According to r2SCAN, ZrHgF$_6$ in R-3 (remark: doubtful: it relaxed to a cell whose proportions differ from the given one's by over 8%) has a bulk modulus B$_0$ of 10 GPa.
According to PBEsol, ordered LaZn$_{0.5}$Cd$_{0.5}$ in Pmm2 has a bulk modulus B$_0$ of 36 GPa.
According to PBEsol, Ca$_2$BaBr$_6$ in P-31m has a bulk modulus B$_0$ of 21 GPa.
At the GAM level, Al$_3$Ni$_2$Ta in P4/mmm shows a bulk modulus B$_0$ of 160 GPa.
At the PBEsol level, LaAgZn2 in R-3m shows a bulk modulus B$_0$ of 67 GPa.
At the PBEsol level, Ag$_3$ScAs$_2$O$_8$ in C2/m shows a bulk modulus B$_0$ of 101 GPa.
At the PBEsol level, Nb3Cr in Immm shows a bulk modulus B$_0$ of 196 GPa.
According to PET-OMAD-S (machine-learned potential), W2SiP in P4mm has a bulk modulus B$_0$ of 233 GPa.
According to PET-OMat-S (machine-learned potential), GaTiAs in P4/nmm has a bulk modulus B$_0$ of 102 GPa.
At the HSE06+D3(BJ) level, Ag$_2$TeBr$_6$ in R-3 shows a bulk modulus B$_0$ of 21 GPa.
At the PBEsol level, In$_2$BNP$_2$ in Cm shows a bulk modulus B$_0$ of 105 GPa.
According to PBEsol, IrPt3Rh4 in R-3m has a bulk modulus B$_0$ of 305 GPa.